DFT results

Q: What does PBEsol give for beryllium sulfide in P42/mnm, no. 136 (uniaxial strain ∥ [001]: +0.5%)?
A: The volume is 14.8 Å³/atom.

Q: What does PBEsol give for V2Pd8NiRu in C2/m, no. 12 (uniaxial strain ∥ [010]: +2.4%)?
A: The volume is 13.9 Å³/atom.